Computed values

[DFT (r2SCAN)] SrRaGe (Pnma): ΔH_f = -0.59 eV per atom
[TASK] BeRb4P2 (R-3m): theoretical difference between the minimum direct gap and the fundamental gap with the TASK functional = 0.15 eV
[G0W0@r2SCAN] Pt2CuSn2 (P-3m1): G0W0 quasiparticle lifetime of electrons 2 eV above the Fermi level = 11.2 fs, λ_IMFP of electrons at an energy of 2 eV (G0W0) = 10.1 nm, λ_IMFP of electrons at an energy of 5 eV (G0W0) = 2.7 nm, G0W0 hole lifetime at 2 eV = 16.2 fs, hole IMFP at 2 eV (G0W0) = 3.8 nm
[DFT (r2SCAN)] PbRb2O3 (Cmc2_1): r2SCAN high-frequency relative permittivity = 3.45
[r2SCAN+U] Ti2CaO4 (Cmcm): highest magnetic moment on any atom = 0.64 μB, magnetisation μ_0M = 0.00 T, energy advantage of parallel spin alignment over the best alternative arrangement = -112 meV per magnetic atom
[DFT (PBEsol)] ScNbN2 (R-3m): magnetic moment = 0.00 μB/atom
[DFT (r2SCAN)] InTi4C3 (P6_3/mmc), (0001) surface plane: surface energy = 1.84 J/m^2
[Boltzmann equation in r2SCAN+rVV10] TaAuCu2Te4 (P-42m), temperature: 300: BTE-calculated mean phonon thermal conductivity κ_ph at room temperature using the r²SCAN functional = 3.23 W/mK, minimum principal component of κ_ph(300 K) from the BTE at the r²SCAN level = 3.01 W/mK, κ_L,max/κ_L,min at room temperature (r2SCAN, BTE) = 1.11, average relative linewidth ⟨Γ/ω⟩ at room temperature from the r2SCAN phonon Boltzmann equation = 1.69 %, fraction of the phonon thermal conductivity carried by interband tunneling at room temperature (r2SCAN BTE) = 1.35 %